Compound  Space group  Case  Theory  Remark  γ_surf [J/m^2]  experimental value
NaBi(110) surface  No. 123  film 9.7 angstroms in thickness  PET-OMAD-S (machine-learned potential)  -  0.28  -
CsCl-type NiMn(110) surface  -  film 8.1 angstroms in thickness  WC  doubtful: it includes the strain energy of another functional's geometry  2.26  -
SnO2  P3121  (0001) surface, 8.3 Å film  PBE+D3(BJ)  doubtful: it includes the strain energy of another functional's geometry  0.77  -
MgZn4S5  R3m  (11-20) surface, 3.9 Å film  PET-OMat-S (machine-learned potential)  -  0.33  -
PtPdGeSi(100) surface  No. 31  film 7.1 angstroms in thickness  optB88-vdW  doubtful: it includes the strain energy of another functional's geometry  1.51  -
zinc-blende InBi(110) surface  -  film 14.5 angstroms in thickness  PET-OMat-S (machine-learned potential)  -  0.24  -
BiSb(112̄0) surface  No. 160  film 6.7 angstroms in thickness  PBE  -  0.40  -
corundum-type Ti2O3  R-3c  (0001) surface, 9.3 Å film  LDA  doubtful: it includes the strain energy of another functional's geometry  1.99  -
zinc-blende GaAs(110) surface  No. 216  film 4.1 angstroms in thickness  r²SCAN+D3(BJ)+SOC  doubtful: it includes the strain energy of another functional's geometry  0.68  surface energy = 0.86 J/m² (zinc-blende, (110) face)
MgGeO3  C2/m  (100) surface, 21.3 Å film  WC  doubtful: it includes the strain energy of another functional's geometry  1.06  -
GeHfO₄(100) surface  No. 65  film 6.6 angstroms in thickness  PET-OMat-S (machine-learned potential)  -  0.63  -
Al2NP  P3m1  (11-20) surface, 5.2 Å film  MACE-MPA-0 (machine-learned potential)  -  0.82  -
MnP-type NiSi(001) surface  -  film 5.6 angstroms in thickness  PBE  -  1.86  -
ferroelectric NaNO₂(010) surface  -  film 11.0 angstroms in thickness  PBE  -  0.31  -
KO₃Cl phase II(112̄0) surface  -  film 11.4 angstroms in thickness  MACE-MPA-0 (machine-learned potential)  -  0.22  -
MgO  Fm-3m  (001) surface, 10.5 Å film  r2SCAN  -  1.10  surface energy = 1.2 J/m² ((001) face, extrapolated to 0 K, cleavage or contact angle)
Ge5STe4  Cm  (010) surface, 4.2 Å film  LDA  doubtful: it includes the strain energy of another functional's geometry  0.37  -
KLuS₂(112̄0) surface  No. 166  film 4.0 angstroms in thickness  PBEsol  doubtful: it includes the strain energy of another functional's geometry  0.56  -
Ti₂SiGe(010) surface  No. 12  film 5.5 angstroms in thickness  PBE  doubtful: it includes the strain energy of another functional's geometry  1.53  -
tetragonal Fe2B  I4/mcm  (101) surface, 4.8 Å film  PBEsol  -  3.11  -
In₂GaAlAs₃P(010) surface  No. 8  film 4.1 angstroms in thickness  PET-MAD-S 1.6 (machine-learned potential)  -  0.56  -
Cd3SeTe2  Imm2  (010) surface, 6.7 Å film  PBEsol  -  0.30  -
MoP(112̄0) surface  No. 187  film 4.8 angstroms in thickness  PBE  doubtful: it includes the strain energy of another functional's geometry  2.24  -
CdCu₂(110) surface  No. 139  film 10.9 angstroms in thickness  PET-MAD-S 1.6 (machine-learned potential)  -  1.17  -
zinc-blende CdSe  F-43m  (110) surface, 10.8 Å film  SevenNet-0 (machine-learned potential)  -  0.27  -
FeMoSi₂(001) surface  No. 4  film 14.0 angstroms in thickness  PBEsol  -  2.68  -
rutile VO₂(100) surface  No. 136  film 13.6 angstroms in thickness  PBE  doubtful: it includes the strain energy of another functional's geometry  0.42  -
ScIn3Te4  I-42m  (100) surface, 4.1 Å film  PBEsol  doubtful: it includes the strain energy of another functional's geometry  0.20  -
LiMg₂Ag(110) surface  No. 225  film 11.8 angstroms in thickness  SevenNet-l3i5 (machine-learned potential)  -  0.53  -
rutile GeO₂(110) surface  -  film 15.9 angstroms in thickness  SevenNet-l3i5+D3(BJ) (machine-learned potential)  -  1.24  -
MgZnSe2  P63mc  (10-10) surface, 7.2 Å film  PET-OMAD-S (machine-learned potential)  -  0.40  -
YCu₂Ge₂(100) surface  No. 139  film 8.0 angstroms in thickness  r2SCAN  doubtful: it includes the strain energy of another functional's geometry  1.55  -